- Al3Sc (Pm-3m), dissolved Os, rich limits set by the pure elements or spontaneous vacancies, ignoring other compounds: r2SCAN (remark: this method missed its lab check) equilibrium activation energy Q for diffusion via Al vacancies in the Al-rich limit, measured from its lowest-energy site 3.86 eV, Q (V_Al mechanism, equilibrium, Sc-rich, from the most stable site) 3.21 eV
- trigonal Ni2Al3 (P-3m1), solute Rh atoms, chemical potentials bounded by the elemental phases or spontaneous vacancy formation, competing compounds not considered: PBEsol on r2SCAN geometries (remark: the same calculation in r2SCAN missed its lab check; this route is in doubt) Q (V_Al mechanism, equilibrium, Ni-rich, from the most stable site) 3.62 eV, equilibrium activation energy Q for diffusion via Al vacancies in the Al-rich limit, measured from its lowest-energy site 7.24 eV
- cubic AuAl2 (Fm-3m), solute Hf atoms, chemical potentials bounded by the elemental phases or spontaneous vacancy formation, competing compounds not considered: optB86b-vdW on r2SCAN geometries (remark: the same calculation in r2SCAN missed its lab check) Q (V_Al mechanism, equilibrium, Au-rich, from the most stable site) 1.90 eV, equilibrium activation energy Q for diffusion via Al vacancies in the Al-rich limit, measured from its lowest-energy site 2.56 eV
- tetragonal NbAl3 (I4/mmm), solute Ca atoms, chemical potentials bounded by the elemental phases or spontaneous vacancy formation, competing compounds not considered: RPBE on r2SCAN geometries (remark: the same calculation in r2SCAN missed its lab check) Q (V_Al mechanism, equilibrium, Nb-rich, from the most stable site) 2.78 eV, equilibrium activation energy Q for diffusion via Al vacancies in the Al-rich limit, measured from its lowest-energy site 5.00 eV
- cubic RhAl (Pm-3m), solute Cd atoms, chemical potentials bounded by the elemental phases or spontaneous vacancy formation, competing compounds not considered: RPBE on r2SCAN geometries (remark: the same calculation in r2SCAN missed its lab check) Q (V_Al mechanism, equilibrium, Rh-rich, from the most stable site) 1.96 eV, equilibrium activation energy Q for diffusion via Al vacancies in the Al-rich limit, measured from its lowest-energy site 3.55 eV
- TiAl3 (I4/mmm), dissolved Cr, rich limits set by the pure elements or spontaneous vacancies, ignoring other compounds: PBEsol on r2SCAN geometries (remark: the same calculation in r2SCAN missed its lab check; this route is in doubt) Q (V_Al mechanism, equilibrium, Ti-rich, from the most stable site) 2.70 eV, equilibrium activation energy Q for diffusion via Al vacancies in the Al-rich limit, measured from its lowest-energy site 5.26 eV